Simulation summary

Calculations on the reaction O-H* + AlMe3 → O-AlMe2* + CH4 (first ligand exchange) on OH-functionalized amorphous SiO2 (4.1 groups/nm²) (cell area 1.45 nm²) with r²SCAN+rVV10 (remark: one patch of a glass that a learned potential made) yield a final-state Al–O bond length (new bond) of 1.84 angstrom.